## Sr-doped monoclinic HfO2 (P21/c) with Sr on 6.25% of cation sites and charge-compensating vacancies on 3.12% of O sites, epitaxial constraint: polar phase (111), biaxial strain +2%, orientation of lowest energy for this phase, 1 SQS, Hf30Sr2O62
DFT (LDA) results
remark: not checked against measurements; the polar phase is strongly distorted
ΔE relative to the polar Pca2_1 film: 20.5 meV per formula unit

## antipolar orthorhombic (Pbca) HfO2 with Sc on 12.5% of the cation sites and compensating vacancies on 3.12% of the O sites, clamped to the polar phase's (111) plane at +2% biaxial strain, in its own lowest orientation, one quasi-random Hf28Sc4O62 cell
DFT (LDA) results
remark: not checked against measurements
ΔE relative to the polar Pca2_1 film: -1.2 meV per formula unit

## HfO2 (Pbcn, SG 60) with lanthanum at 6.25% of cation sites, charge neutrality being kept by oxygen vacancies at 1.56% of oxygen sites, epitaxial constraint: polar phase (111), biaxial strain +3%, orientation of lowest energy for this phase, 1 SQS, Hf30La2O63
DFT-PBEsol results
remark: not checked against measurements
ΔE relative to the polar Pca2_1 film: 33.8 meV per formula unit

## polar o-Hf0.5Zr0.5O2 with 3.12% of the cations replaced by Sr and 1.56% of the O sites left vacant as compensation, epitaxial constraint: polar phase (001), biaxial strain +3%, orientation of lowest energy for this phase, 1 SQS, Zr16Hf15SrO63
HSE06 on r2SCAN+rVV10 geometries results
remark: not checked against measurements
ΔE relative to the polar Pca2_1 film: -24.6 meV per formula unit